First-principles data

* Sr2HoOsO6 (space group C2/m): r2SCAN shifted to the HSE06 gap (remark: 4f levels left out) computed onset energy in excess of the band gap E_g 0.70 eV, optical absorption edge at 10 μm⁻¹ (direct transitions only) 3.00 eV, direct contribution to the absorption coefficient at 589 nm 0.00 per μm, ideal solar cell efficiency for a 0.5 μm thick absorber with direct absorption only 5.8 %
* cubic TiTc (space group #221): r2SCAN meta-GGA small-sphere absorption in water over the 400–700 nm range 9.0 μm²/μm³, small-sphere absorption in water over the 700–1350 nm range 6.5 μm²/μm³